formula; symmetry; functional; result
Ba2Au3SnGe4; P-4m2; r2SCAN; "mean Bader charge (Ba) 1.30 e; mean Bader charge (Au) -0.85 e; mean Bader charge (Sn) 0.16 e; mean Bader charge (Ge) -0.05 e"
Ba6IrO2; C2/c; r2SCAN+rVV10; "mean Bader charge (Ba) 0.84 e; mean Bader charge (Ir) -2.10 e; mean Bader charge (O) -1.46 e"
PrMo2Si2C; P4/mmm; r2SCAN; "mean Bader charge (Pr) 1.59 e; mean Bader charge (Mo) 0.63 e; mean Bader charge (Si) -0.68 e; mean Bader charge (C) -1.49 e"
La12Si5Bi; Immm; r2SCAN; "mean Bader charge (La) 0.85 e; mean Bader charge (Si) -1.67 e; mean Bader charge (Bi) -1.80 e"
C7H4BClF3KO; P21/c; r2SCAN+rVV10; "mean Bader charge (K) 0.91 e; mean Bader charge (H) 0.08 e; mean Bader charge (B) 2.37 e; mean Bader charge (C) 0.06 e; mean Bader charge (O) -1.19 e; mean Bader charge (Cl) -0.24 e"
C11H18Cl2N4OPdS; P-1; r2SCAN+rVV10; mean Bader charge (Cl) -0.64 e
BaCuIn6; P4/mmm; r2SCAN; "mean Bader charge (Ba) 1.22 e; mean Bader charge (Cu) -0.38 e; mean Bader charge (In) -0.14 e"
Ti4Ir5Al; P4/mmm; r2SCAN; "mean Bader charge (Ti) 1.57 e; mean Bader charge (Ir) -1.67 e; mean Bader charge (Al) 2.10 e"
NiMnO(BO3); Pc; r2SCAN+U; "mean Bader charge (Ni) 1.37 e; mean Bader charge (Mn) 1.86 e; mean Bader charge (B) 2.41 e; mean Bader charge (O) -1.41 e"
Ba10NiTi8NbO30; I4/mmm; r2SCAN+U; "mean Bader charge (Ba) 1.58 e; mean Bader charge (Ni) 1.44 e; mean Bader charge (Ti) 2.35 e; mean Bader charge (Nb) 2.77 e; mean Bader charge (O) -1.29 e"
La4O3N; Cmmm; r2SCAN; "mean Bader charge (La) 1.58 e; mean Bader charge (O) -1.48 e; mean Bader charge (N) -1.88 e"
NASICON-type NaSn2(PO4)3; R-3c; r2SCAN; "mean Bader charge (Na) 0.91 e; mean Bader charge (Sn) 2.80 e; mean Bader charge (P) 3.92 e; mean Bader charge (O) -1.52 e"